{"compound": "Nb9Fe2Ru", "space_group": "C2/m", "method": "GGA-PBEsol", "D(E) averaged from about 0.4 eV below to about 0.4 eV above EF [states/eV per atom]": 0.801}
{"compound": "strontium zirconium lead oxide Sr₄Zr₃PbO₁₂", "space_group": "Im3̄m, no. 229", "method": "r2SCANh", "theoretical E_gap [eV]": 4.20}
{"compound": "magnesium gallium oxide Mg₃Ga₂O₆", "space_group": "R3m, no. 160", "system": "under biaxial strain of -2.4% in the (0001) plane", "method": "GGA-PBEsol", "volume [Å³/atom]": 10.8}
{"compound": "magnesium silver tin selenide MgAg₂SnSe₄", "space_group": "I4̄2m, no. 121", "method": "HSE06", "theoretical lowest direct band-gap energy E_dir [eV]": 1.016, "directionally averaged hole effective mass (harmonic mean) [m₀]": 0.314}
{"compound": "ordered CaZnGe₀.₅Sn₀.₅", "space_group": "P6̄m2, no. 187", "method": "GGA-PBEsol", "C33 [GPa]": 39.98, "C44 [GPa]": 40.44, "ν_VRH": 0.203, "longitudinal sound velocity vl (polycrystalline) [km/s]": 4.350, "transverse wave speed cT in a polycrystalline solid [km/s]": 2.655, "Debye temperature from elastic constants [K]": 310.3}
{"compound": "lithium lanthanum sulfide Li₂LaS₃", "space_group": "P3̄m1, no. 164", "method": "r²SCAN", "D_calc [g/cm^3]": 3.280, "average nearest-neighbor distance ⟨dNN⟩ [Å]": 2.721, "lattice constant a [Å]": 4.178, "unit-cell parameter c [Å]": 8.339, "average Li-site bond length (6 nearest neighbors) [Å]": 2.769}
{"compound": "Cd-Zn-Al compound Cd₃Zn₂Al", "space_group": "Cmmm, no. 65", "method": "PBEsol+D3(BJ)", "remark": "doubtful: it includes the strain energy of another functional's geometry", "E_f [eV atom⁻¹]": 0.17}
{"compound": "yttrium rhenium gallium carbide YRe₂Ga₂C", "space_group": "P4/mmm, no. 123", "method": "r²SCAN", "volume [Å³/atom]": 15.7}